Computed values

Crystal	Space group	System	Theory	Result	expt.
ZrPd₂Al₅	-	(100) film, roughly 10 angstroms thick, using the ordered phase's crystallographic axes	GGA-PBEsol	lattice constant a 4.084 Å; lattice constant b 14.98 Å; mean distance to the nearest neighbour 2.585 Å; height between the outermost atoms 8.329 Å	-
SrGeOSe2	P212121	-	HSE06 hybrid DFT	lattice constant a 4.770 Å; lattice constant b 8.378 Å; lattice constant c 12.73 Å; density 4.363 g/cm³; mean distance to the nearest neighbour 2.141 Å; shortest distance between two atoms 1.796 Å	density 4.6 g/cm³ (orthorhombic, calculated from X-ray cell)
MgHg2Zn3Te6	Cm	-	GGA-PBEsol	lattice constant a 23.12 Å; lattice constant b 4.422 Å; lattice constant c 7.275 Å; β of the conventional cell 90.18 °	-
Pt5NiGeSi2	Cm	-	GGA-PBEsol	lattice constant a 6.475 Å; lattice constant b 11.50 Å; lattice constant c 3.452 Å	-
ordered In₀.₆₂₅Ga₀.₃₇₅Se	Pm, monoclinic	Sb-on-Se substitution (site 8 of 8), 1 of 16 replaced	r2SCAN+D3(BJ)	lattice constant a 6.811 Å; lattice constant b 3.935 Å; lattice constant c 16.67 Å; mean distance from the doped site to its 3 nearest neighbours 2.787 Å; change in volume per atom 1.118 %	-
Ir₇In	Fm3̄m, cubic	-	r2SCAN meta-GGA	lattice constant a 7.784 Å	-
La₂WO₆	P2₁/c, monoclinic	-	HSE06 hybrid DFT	lattice constant a 5.640 Å; lattice constant b 6.103 Å; lattice constant c 9.487 Å	-
CdSn₄Te₅	I4/mmm, tetragonal	-	r2SCAN meta-GGA	lattice constant a 4.474 Å; lattice constant c 31.42 Å	-